Calculations on the reaction Si-N + HBr → Si-Br + H-N of one molecule with one Si-N bond in vitreous Si4O5N2 (at one Si–N bond (1.75 Å) chosen for its low-lying transition state, where the attacked Si has 2 O and 2 N neighbors and the leaving N has 3 Si, at 115° and 129° to the bond) with transition-state theory on r2SCAN+rVV10 (remark: not checked against measurements; a learned potential made the glass; the attacked bond doesn't fully break; no tunnelling or back reaction) yield a log10(A/s⁻¹) at 25 °C (ZPE term included in A) of 13.3, a log10 rate coefficient (s⁻¹, molecule already at the bond, 400 °C) of 10.1, a log10 of the rate in s⁻¹, normalized per bond, at the equilibrium gas loading for 1 bar and 400 °C of 6.0, a log10(A/s⁻¹) at 400 °C (ZPE term included in A) of 12.9, a log10 rate coefficient (s⁻¹, molecule already at the bond, 900 °C) of 11.1 and a log10 of the rate in s⁻¹, normalized per bond, at the equilibrium gas loading for 1 bar and 900 °C of 6.0.
Calculations on the reaction Ge-Se + HCl → Ge-Cl + H-Se of one molecule with one Ge-Se bond in vitreous GeSe (for cleavage of one 2.55 Å bond selected for a low transition-state energy, where the attacked Ge has 2 Se neighbors and the departing Se has 2 Ge neighbors, with an Ge–Se–Ge angle of 107°) with transition-state theory on r2SCAN+rVV10 (remark: not checked against measurements; a learned potential made the glass; the attacked bond doesn't fully break; no tunnelling or back reaction) yield a log10(A/s⁻¹) at 25 °C (ZPE term included in A) of 13.4, a log10 rate coefficient (s⁻¹, molecule already at the bond, 400 °C) of 11.0, a log10 of the rate in s⁻¹, normalized per bond, at the equilibrium gas loading for 1 bar and 400 °C of 3.1, a log10(A/s⁻¹) at 400 °C (ZPE term included in A) of 13.0, a log10 rate coefficient (s⁻¹, molecule already at the bond, 900 °C) of 11.7 and a log10 of the rate in s⁻¹, normalized per bond, at the equilibrium gas loading for 1 bar and 900 °C of 4.3.
With transition-state theory on r2SCAN+rVV10, we obtain for the reaction S-S + HBr → S-Br + H-S of one molecule with one S-S bond in vitreous GeS2 (single bond picked as typical, 2.06 Å, attacked S with S/Ge neighbour counts 1/1, leaving S with S/Ge counts 1/1, angle 102° to the bond) (remark: not checked against measurements; a learned potential made the glass; the highest of 2 saddles; rough, as the saddle's unstable mode wasn't resolved; a higher saddle may lie on the way; no tunnelling or back reaction) a log10(A/s⁻¹) at 25 °C (ZPE term included in A) of 10.8, a log10 rate coefficient (s⁻¹, molecule already at the bond, 400 °C) of -1.1, a log10 of the rate in s⁻¹, normalized per bond, at the equilibrium gas loading for 1 bar and 400 °C of -3.5, a log10(A/s⁻¹) at 400 °C (ZPE term included in A) of 10.9, a log10 rate coefficient (s⁻¹, molecule already at the bond, 900 °C) of 4.1 and a log10 of the rate in s⁻¹, normalized per bond, at the equilibrium gas loading for 1 bar and 900 °C of 0.4.
With transition-state theory on r2SCAN+rVV10, we obtain for the reaction Si-CH3 + CH3OH → Si-OCH3 + CH4 of one molecule with one Si-CH3 bond in Si30C10O55H30 supercell representing OSG (SiCOH) with 1 terminal methyl per 3 Si (a single typical 1.84 Å bond between the attacked Si (bound to 3 O, 1 C) and the leaving C (bound to 3 H, 1 Si, angles to the bond 109°, 111°, 112°)) (remark: not checked against measurements; the glass is a bond-switching model; no tunnelling or back reaction) a log10(A/s⁻¹) at 25 °C (ZPE term included in A) of 14.6, a log10 rate coefficient (s⁻¹, molecule already at the bond, 400 °C) of -1.1, a log10 of the rate in s⁻¹, normalized per bond, at the equilibrium gas loading for 1 bar and 400 °C of -6.9, a log10(A/s⁻¹) at 400 °C (ZPE term included in A) of 13.4, a log10 rate coefficient (s⁻¹, molecule already at the bond, 900 °C) of 4.8 and a log10 of the rate in s⁻¹, normalized per bond, at the equilibrium gas loading for 1 bar and 900 °C of -1.9.
Calculations on the reaction Si-O + HBr → Si-Br + H-O of one molecule with one Si-O bond in borophosphosilicate glass with three B and two P to 14 Si (modelled as Si28B6P4O75) (at one 1.62 Å bond picked for a low transition state, with the attacked Si bonded to 4 O, and the leaving O to 1 B and 1 Si at an angle of 123° to the bond) with transition-state theory on r2SCAN+rVV10 (remark: not checked against measurements; the glass is a bond-switching model; rough, as the saddle's unstable mode wasn't resolved; a higher saddle may lie on the way; no tunnelling or back reaction) yield a log10(A/s⁻¹) at 25 °C (ZPE term included in A) of 10.3, a log10 rate coefficient (s⁻¹, molecule already at the bond, 400 °C) of 3.2, a log10 of the rate in s⁻¹, normalized per bond, at the equilibrium gas loading for 1 bar and 400 °C of -1.7, a log10(A/s⁻¹) at 400 °C (ZPE term included in A) of 11.1, a log10 rate coefficient (s⁻¹, molecule already at the bond, 900 °C) of 6.8 and a log10 of the rate in s⁻¹, normalized per bond, at the equilibrium gas loading for 1 bar and 900 °C of 1.2.
With transition-state theory on r2SCAN+rVV10, we obtain for the reaction Si-Si + NH3 → Si-NH2 + H-Si of one molecule with one Si-Si bond in SiN:H (Si-rich, amorphous, H content 13 at.%, model Si52N56H16) (one representative reaction site, Si(a)–Si(b) = 2.36 Å, attacked Si(a) bonded to 1 H, 2 N, 1 Si, leaving Si(b) bonded to 3 N, 1 Si, ∠Si(a)–Si(b)–X = 104°, 107°, 116°) (remark: not checked against measurements; the glass is a bond-switching model; no tunnelling or back reaction) a log10(A/s⁻¹) at 900 °C (ZPE term included in A) of 13.6.
Calculations on the reaction Si-OH + HBr → Si-Br + H2O of one molecule with one Si-OH bond in a-SiO2 (1 OH per 6 Si, Si36O75H6 supercell) (at one 1.62 Å bond in a linkage with Si–O–H angle 124°, chosen for a low saddle-point energy, nearest neighbours 4 O for the attacked Si and 1 H plus 1 Si for the leaving O) with transition-state theory on r2SCAN+rVV10 (remark: not checked against measurements; the glass is a bond-switching model; no tunnelling or back reaction) yield a log10(A/s⁻¹) at 900 °C (ZPE term included in A) of 11.1.
Calculations on the reaction Si-C + CH3OH → Si-OCH3 + H-C of one molecule with one Si-C bond in a-SiC:H (42 at.% H, Si40C44H60) (reacting bond Si–C, d = 1.91 Å, one site picked for a low TS, attacked Si: 1 H, 3 C neighbours, leaving C: 1 H, 3 Si neighbours at 101°, 103°, 131° to the bond) with transition-state theory on r2SCAN+rVV10 (remark: not checked against measurements; the glass is a bond-switching model; no tunnelling or back reaction) yield a log10(A/s⁻¹) at 25 °C (ZPE term included in A) of 12.9, a log10 rate coefficient (s⁻¹, molecule already at the bond, 400 °C) of 4.5, a log10 of the rate in s⁻¹, normalized per bond, at the equilibrium gas loading for 1 bar and 400 °C of -7.1, a log10(A/s⁻¹) at 400 °C (ZPE term included in A) of 12.5, a log10 rate coefficient (s⁻¹, molecule already at the bond, 900 °C) of 7.8 and a log10 of the rate in s⁻¹, normalized per bond, at the equilibrium gas loading for 1 bar and 900 °C of -2.6.
With transition-state theory on r2SCAN+rVV10, we obtain for the reaction Si-N + H2 → Si-H + H-N of one molecule with one Si-N bond in vitreous Hf2Si2O5N2 (at one 1.74 Å bond picked as typical, with the attacked Si bonded to 1 O and 3 N, and the leaving N to 2 Si and 1 Hf at angles of 91° and 138° to the bond) (remark: not checked against measurements; a learned potential made the glass; other bonds change too; the attacked bond doesn't fully break; no tunnelling or back reaction) a log10(A/s⁻¹) at 25 °C (ZPE term included in A) of 12.2, a log10(A/s⁻¹) at 400 °C (ZPE term included in A) of 12.1 and a log10(A/s⁻¹) at 900 °C (ZPE term included in A) of 12.0.
With transition-state theory on r2SCAN+rVV10, we obtain for the reaction Al-O + H2 → Al-H + H-O of one molecule with one Al-O bond in vitreous LaAlO3 (single site picked for low TS energy, d(Al–O) = 1.76 Å, attacked Al coordination 4 O, leaving O coordination 1 Al + 3 La, angles to the bond at that O = 84°, 123°, 131°) (remark: not checked against measurements; a learned potential made the glass; other bonds change too; includes the molecule's move from another atom, where it may react more easily; the attacked bond doesn't fully break; a higher saddle may lie on the way; no tunnelling or back reaction) a log10(A/s⁻¹) at 25 °C (ZPE term included in A) of 13.4, a log10(A/s⁻¹) at 400 °C (ZPE term included in A) of 12.8 and a log10(A/s⁻¹) at 900 °C (ZPE term included in A) of 12.5.
With transition-state theory on r2SCAN+rVV10, we obtain for the reaction Si-N + H2S → Si-SH + H-N of one molecule with one Si-N bond in amorphous SiOCN containing 11 atomic percent hydrogen (modeled as Si40O40N18C10H14) (one typical 1.81 Å Si–N bond, bonded neighbours: 2 O and 2 N for the target Si, 3 Si for the outgoing N, whose back-bonds lie at 106° and 127° to the bond) (remark: not checked against measurements; the glass is a bond-switching model; no tunnelling or back reaction) a log10(A/s⁻¹) at 900 °C (ZPE term included in A) of 11.7.